compound  symmetry  functional  F-centre mean absorption energy ⟨E<sub>abs</sub>⟩ (EOM-CCSD) [eV]  EOM-CCSD energy of the lowest component of the F-centre absorption band [eV]  EOM-CCSD splitting of the F-centre absorption band [eV]
zinc-blende lithium fluoride  F-43m, cubic  EOM-CCSD  4.72  4.72  0.00
K4MgBr6  R-3c  EOM-CCSD  2.89  2.517  0.68
Sr2OSe  P4/nmm  EOM-CCSD  2.57  2.32  0.77
ordered MgSe<sub>0.2</sub>S<sub>0.8</sub>  I4/mmm, tetragonal  EOM-CCSD  3.44  3.44  0.00